Computed values

Task: estimate the HSE result for Zn on Pd's site in Sr2ZnPdO5 (space group Cmc21) (remark: further charges may be stable).
Answer: (-/0) acceptor level above the valence band 0.64 eV, (-/0) acceptor level below the conduction band 1.28 eV, (2-/-) double acceptor level above the valence band 0.73 eV and (2-/-) double acceptor level below the conduction band 1.19 eV

Q: What does r²SCAN give for BiZn2VO6 (010) (space group P-1) (outermost layer O, subsurface ZnO, from the bulk band edges)?
A: The conduction band minimum below the vacuum level is 4.3 eV.

Task: estimate the r²SCAN result for SrCoZn2Ga (001) (space group P4/mmm) (outermost layer a half layer of SrGa, subsurface CoZn2).
Answer: μ_loc (topmost Co atoms) 1.19 μB

Q: What does HSE give for Nb incorporated on the Hf sublattice (Nb_Hf) in Hf2N2S (space group Immm) (remark: further charges may be stable)?
A: The (0/+) donor level above the valence band is 2.04 eV, the (0/+) donor level below the conduction band is 1.16 eV, the (-/0) acceptor level above the valence band is 2.42 eV, the (-/0) acceptor level below the conduction band is 0.78 eV, the (3-/-) transition level above the valence band is 3.16 eV and the (3-/-) transition level below the conduction band is 0.05 eV.